First-principles data

formula	space group	system	functional	remark	result
anatase (titanium dioxide)	-	Fe replacing Ti (Fe_Ti), charge 0, spin 2, about D2d symmetry, nucleus: Ti with 6 O at 1.89 to 2.01 Å, 3.78 Å from the atom with the most spin, mean of 4 alike	r2SCAN on HSE06 geometries	-	Voronoi atomic spin population ρ 0.020 electrons
amorphous Ga-Zn-O with Ga:Zn = 1:2	-	Ga atom (bonded to 4 O; 3.62 Å from the defect) at an O vacancy (charge +2; the missing O was bonded to 2 Ga and 2 Zn; nearest metals Ga at 2.1 Å, Zn at 2.4 Å, Zn at 2.8 Å, Ga at 3.0 Å and Zn at 3.4 Å)	r2SCAN meta-GGA	not checked against measurements; a learned potential made the glass; includes a lasting rearrangement of the glass; without the cell's charged background, about 0.2 eV higher per unit of positive charge; with the core hole its sign may differ	Ga 1s XPS binding energy shift (initial-state approximation) referenced to the mean of all Ga sites in the defect-free film 0.21 eV; initial-state ΔBE(Ga 1s) vs. the same atom without the defect 0.15 eV
delta-ZnCl2 (100)	-	reaction Zn* + Cl* + HNMe2(g) → Zn(NMe2)* + HCl(g) at a top Zn atom (originally bonded to 4 Cl), 1.82 nm² cell	rev-vdW-DF2//r2SCAN+rVV10	not checked against measurements	ΔE_rxn for the ligand-uptake step 0.56 eV
gas-phase reaction [Ti(iPr)4]2 → 2 Ti(iPr)4	-	-	ωB97M-V//PBE0-D3(BJ)	not checked against measurements; the dimer is a loose pair	ΔH_diss at 298 K 24.3 kJ/mol; free energy change ΔG for the reaction at 298 K, 1 bar -33 kJ/mol; free energy change ΔG for the reaction at 500 K, 1 bar -74 kJ/mol; free energy change ΔG for the reaction at 700 K, 1 bar -115 kJ/mol
low-density a-InGaZnO4 (ρ = 4.75 g/cm³)	-	O atom (bonded to 1 In, 1 Ga and 2 Zn; 3.60 Å from the defect) at interstitial H (charge +1; as a hydroxyl; nearest metals In at 2.5 Å, In at 2.6 Å, In at 2.7 Å, Zn at 2.9 Å and Ga at 3.2 Å)	r2SCAN meta-GGA	not checked against measurements; a learned potential made the glass; without the cell's charged background, about 0.2 eV higher per unit of positive charge; with the core hole its sign may differ	O 1s XPS binding energy shift (initial-state approximation) referenced to the mean of all O sites in the defect-free film 0.59 eV; initial-state ΔBE(O 1s) vs. the same atom without the defect 0.06 eV
2H-tungsten disulfide	No. 194	Ag replacing W (Ag_W)	r2SCAN+rVV10 with HSE06 band edges	less sure for a partly filled d or f shell	ε(+/0) − Ev 0.14 eV; Ec − ε(+/0) 1.44 eV; ε(0/−) − Ev 0.55 eV; Ec − ε(0/−) 1.03 eV
cubic BAs	F-43m	interstitial H next to interstitial H, charge 0, atom: B with 1 H at 1.18 Å and 3 As at 2.03 to 2.04 Å, 1.2 Å from the defect	PBEsol ΔSCF on r2SCAN geometries	such values missed their lab check, which had only other elements	binding-energy shift of the B 1s photoemission peak from its position in the defect-free material -0.91 eV
fully OH-capped Si(111) (1:1 ratio of OH to top-layer Si)	-	etch step (*Si)3Si(OH) + HBr(g) → (*Si)3SiBr + H2O(g) (HBr replacing OH), 1.15 nm² cell	r2SCAN+rVV10	this method missed its lab check on barriers; a higher saddle may lie on the way; the saddle covers only a later part of the step	kinetic barrier from the starting point of the reaction pathway 0.58 eV; ΔETS vs. isolated reactants -0.08 eV
Ge (Fd-3m) with As on 3.12% of the Ge sites (1.4×10²¹ cm⁻³)	-	periodic array of neutral dopants, at the undoped r2SCAN lattice, no spin-orbit coupling, conduction band edge taken at L	LAK on r2SCAN geometries	the same calculation in HSE06 missed its lab check	calculated carrier-induced bandgap shift at matched electron density (undoped host, uniform neutralising background) -0.013 eV
interstitial H in amorphous In-Ga oxide (In:Ga = 2:1)	-	mean over sites	DD-PBE0	a learned potential made the glass; not checked against measurements; some of its traps are shallow in r2SCAN, and may ionise in a larger cell	Ec − ε(+/−) -0.66 eV; thermodynamic transition level ε(+1/-1) measured downwards from the CBM, after any downhill hop in each charge state -0.68 eV
substitutional F on the O site in amorphous In-Ga-O (In:Ga = 1:1)	-	at an O site originally bonded to Ga at 1.82 Å, In at 2.03 Å, Ga at 2.11 Å	HISS	a learned potential made the glass; not checked against measurements; one site in one model; the ion has left its site, so it's more like an interstitial near a neutral vacancy; includes a lasting rearrangement of the glass	Ec − ε(+/−) -0.09 eV
SiOCH, modeled as methylated amorphous SiO2 with 2.8 Si-CH3 and 1.4 OH per nm²	-	NH3 adsorbed on a full inhibitor layer of acetic acid (bound by AcOH + OH* → C2H3O2* + H2O; 0.7 per nm²), 1.45 nm² cell, gas at 10 Pa	transition-state theory on ωB97M-V//r2SCAN+rVV10	r2SCAN+rVV10 missed its lab check on layers' densities and losses; one patch of a glass that a learned potential made; the slab may have a lower form	log10 of the equilibrium fractional coverage of the molecular (non-dissociated) precursor state at 250 °C, ignoring its reactions -10.4